First-principles data

When the (11-20) surface of InGaAlN3 (P3m1) (4.9 Å film) is calculated with DFT-PBE, the surface energy σ is 1.5 J/m2.